Simulation summary

B3LYP-D4/C-PCM predicts that the aqueous cleavage of the Si-O bond of Si(OH)3-OGe(OH)3 (a cluster model of SiGe's oxide) by H2F3⁻ (3 further explicit waters, etchant at 1 mol/L, associative path) (remark: this method missed its lab check) has an increase in Gibbs energy at 25 °C across the pair of points setting the barrier in ωB97M-V of 55.5 kJ/mol.

B3LYP-D4/C-PCM gives the aqueous cleavage of the Si-C bond of Si(OSiH3)(OH)2-CH3 (a cluster model of a low-k organosilicate) by water (helped by NH3) (3 further explicit waters, etchant at 1 mol/L, associative path) (remark: this method missed its lab check) an increase in Gibbs energy at 25 °C across the pair of points setting the barrier in ωB97M-V of 173.3 kJ/mol.

B3LYP-D4/C-PCM gives aqueous-phase Si–H scission of SiH(OH)2-H by HF (explicit solvation by 3 further H2O, 1 mol dm⁻³ etchant, by an associative mechanism) (remark: this method missed its lab check) an increase in Gibbs energy at 25 °C across the pair of points setting the barrier in ωB97M-V of 74.4 kJ/mol.

B3LYP-D4/C-PCM predicts that Si-H scission in the SiGe cluster model Si(GeH3)3-H by H2O, assisted by H3PO4, in water (3 extra explicit H2O, [etchant] = 1 M, direct route, no adduct) (remark: this method missed its lab check) has an increase in Gibbs energy at 25 °C across the pair of points setting the barrier in ωB97M-V of 147.8 kJ/mol.

B3LYP-D4/C-PCM gives the aqueous cleavage of the Si-O bond of Si(OSiH3)2(OH)-OH (a cluster model of SiO2) by H3PO4 with H3O⁺ (3 further explicit waters, etchant at 1 mol/L, its parts already together, associative path) (remark: this method missed its lab check) an increase in Gibbs energy at 25 °C across the pair of points setting the barrier in ωB97M-V of 69.2 kJ/mol.

B3LYP-D4/C-PCM predicts that the aqueous cleavage of the Si-C bond of Si(OH)3-CH2F (a cluster model of a low-k film, as made or after a plasma) by F⁻ (explicit solvation by 3 further H2O, 1 mol dm⁻³ etchant, by an associative mechanism) (remark: this method missed its lab check) has an increase in Gibbs energy at 25 °C across the pair of points setting the barrier in ωB97M-V of 150.8 kJ/mol.

B3LYP-D4/C-PCM gives hydrolytic cleavage of the indium–phosphorus bond of the InP model compound In(OH)2(H2O)-PH2 by H3O⁺ in aqueous acid (2 additional explicit water molecules, 1 M etchant, hydrolysis) (remark: this method missed its lab check; the metal has fewer neighbors than in many solids, so may react far more easily than its film; the metal may hold too few waters; ωB97M-V's barriers on metals are below measured ones) an increase in Gibbs energy at 25 °C across the pair of points setting the barrier in ωB97M-V of 75.3 kJ/mol.

B3LYP-D4/C-PCM predicts that HF2⁻-mediated Ta–O bond scission in the Ta2O5 model cluster TaO(OH)2-OTaO(OH)2 in water (+1 explicit H₂O, etchant 1 mol/L, metal coordinates the incoming group first) (remark: this method missed its lab check; the metal has fewer neighbors than in many solids, so may react far more easily than its film; the metal may hold too few waters; with so few waters the barrier may be far off; ωB97M-V's barriers on metals are below measured ones; forms with a further bridge, which can be much lower, were left out) has an increase in Gibbs energy at 25 °C across the pair of points setting the barrier in ωB97M-V of 52.1 kJ/mol.

B3LYP-D4/C-PCM predicts that the aqueous cleavage of the Si-O bond of Si(OSiH3)F2-OSiH3 (a cluster model of SiO2) by OH⁻ (2 further explicit waters, etchant at 1 mol/L, associative path) (remark: this method missed its lab check) has an increase in Gibbs energy at 25 °C across the pair of points setting the barrier in ωB97M-V of 57.6 kJ/mol.

B3LYP-D4/C-PCM gives the aqueous cleavage of the Si-O bond of Si-OH at a corner of the cage Si4O6, whose other corners bear H (a cluster model of SiO2) by OH⁻ (explicit solvation by 3 further H2O, 1 mol dm⁻³ etchant, by an associative mechanism) (remark: this method missed its lab check) an increase in Gibbs energy at 25 °C across the pair of points setting the barrier in ωB97M-V of 68.7 kJ/mol.

B3LYP-D4/C-PCM predicts that the aqueous-phase F⁻ plus NH4⁺ step cleaving the Ge-Ge bond of GeH(GeH3)2-GeH3 (cluster representation of germanium) (extra explicit H2O: 3, etchant: 1 mol/L, preassociated, pathway: direct, no adduct) (remark: this method missed its lab check; ωB97M-V's barriers for Ge and SiGe are far above those from measured etch rates) has an increase in Gibbs energy at 25 °C across the pair of points setting the barrier in ωB97M-V of 165.4 kJ/mol.

B3LYP-D4/C-PCM gives Si–O bond cleavage in Si(OH)2F-OSiH3 (a cluster model of SiO2) by HF in aqueous solution (etchant 1 mol dm⁻³, 1 additional explicit solvent water, associative mechanism) (remark: this method missed its lab check) an increase in Gibbs energy at 25 °C across the pair of points setting the barrier in ωB97M-V of 69.7 kJ/mol.

B3LYP-D4/C-PCM predicts that H3PO4-mediated hydrolysis of the Si-O bond in the Si(CF3)(OH)2-OSiH3 cluster (low-k film or silane monolayer model) in aqueous solution (explicit solvation by 3 further H2O, 1 mol dm⁻³ etchant, by an associative mechanism) (remark: this method missed its lab check) has an increase in Gibbs energy at 25 °C across the pair of points setting the barrier in ωB97M-V of 65.0 kJ/mol.

B3LYP-D4/C-PCM gives aqueous-phase oxidation by the ClO⁻ anion of the Ge–H bond in SiGe modeled as a GeH2(SiH3)–H cluster (single-step oxidation in 1 M etchant, 3 extra water molecules treated explicitly) (remark: this method missed its lab check; B3LYP-D4 and ωB97M-V disagree, so the saddle may be misplaced; only the oxidant's O transfer was searched, and its Cl transfer may be much faster; ωB97M-V's barriers for Ge and SiGe are far above those from measured etch rates) an increase in Gibbs energy at 25 °C across the pair of points setting the barrier in ωB97M-V of 93.6 kJ/mol.

B3LYP-D4/C-PCM gives the aqueous cleavage of the Si-As bond of SiF3-AsH2 (a cluster model of arsenic-doped silicon) by HF (explicit solvation by 3 further H2O, 1 mol dm⁻³ etchant, by an associative mechanism) (remark: this method missed its lab check) an increase in Gibbs energy at 25 °C across the pair of points setting the barrier in ωB97M-V of 52.6 kJ/mol.

B3LYP-D4/C-PCM predicts that the Si(OH)3–SbH2 cluster model of Sb-doped silicon with its Si–Sb bond cleaved by OH⁻ in aqueous solution (explicit solvation by 3 further H2O, 1 mol dm⁻³ etchant, by an associative mechanism) (remark: this method missed its lab check) has an increase in Gibbs energy at 25 °C across the pair of points setting the barrier in ωB97M-V of 66.5 kJ/mol.